DFT results

strontium mercury titanium oxide (SrHg3Ti4O12) (space group C2/m) / G₀W₀@r2SCAN, before the exciton / theoretical G₀W₀ quasiparticle gap (excitonic effects neglected) 3.04 eV
B5 Ge1 Si1 (space group C2) / G₀W₀@r2SCAN, before the exciton / theoretical G₀W₀ quasiparticle gap (excitonic effects neglected) 2.09 eV
ordered Ga0.5Al0.5P (space group Pna2_1) / G₀W₀@r2SCAN, before the exciton / theoretical G₀W₀ quasiparticle gap (excitonic effects neglected) 2.63 eV
beryllium platinum sulfide (Be2PtS3) (space group P-4m2) / G₀W₀@r2SCAN, before the exciton / theoretical G₀W₀ quasiparticle gap (excitonic effects neglected) 2.37 eV
CaHgTi2O6 (space group R3) / G₀W₀@r2SCAN, before the exciton / theoretical G₀W₀ quasiparticle gap (excitonic effects neglected) 3.33 eV
ScNbO4 (scandium orthoniobate) (space group I4_1md) / G₀W₀@r2SCAN, before the exciton / theoretical G₀W₀ quasiparticle gap (excitonic effects neglected) 4.37 eV
ordered Mg0.125Zn0.875Te (space group F-43m) / G₀W₀@r2SCAN, before the exciton / theoretical G₀W₀ quasiparticle gap (excitonic effects neglected) 2.61 eV
RuC (ruthenium monocarbide) (space group F-43m) / G₀W₀@r2SCAN, before the exciton / theoretical G₀W₀ quasiparticle gap (excitonic effects neglected) 0.77 eV
C12H11BNF3 (space group P1) / G₀W₀@r2SCAN, before the exciton / theoretical G₀W₀ quasiparticle gap (excitonic effects neglected) 4.18 eV
C16H20B2N2 (space group P2_1/c) / G₀W₀@r2SCAN, before the exciton / theoretical G₀W₀ quasiparticle gap (excitonic effects neglected) 3.55 eV
rubidium gold bromide (Rb4Au3Br) (space group Im-3m) / G₀W₀@r2SCAN, before the exciton / theoretical G₀W₀ quasiparticle gap (excitonic effects neglected) 2.93 eV
cristobalite-like GeSe2 (space group I-42d) / G₀W₀@r2SCAN, before the exciton / theoretical G₀W₀ quasiparticle gap (excitonic effects neglected) 2.77 eV
I1 O6 Si3 (space group C2/m) / G₀W₀@r2SCAN, before the exciton / theoretical G₀W₀ quasiparticle gap (excitonic effects neglected) 4.51 eV
Mg3TeO6 (space group R-3) / G₀W₀@r2SCAN, before the exciton / theoretical G₀W₀ quasiparticle gap (excitonic effects neglected) 6.34 eV
Be4 C5 N10 Zn1 (space group I-4) / G₀W₀@r2SCAN, before the exciton / theoretical G₀W₀ quasiparticle gap (excitonic effects neglected) 6.17 eV
ZnTc2O8 (zinc pertechnetate) (space group P-3) / G₀W₀@r2SCAN, before the exciton / theoretical G₀W₀ quasiparticle gap (excitonic effects neglected) 5.42 eV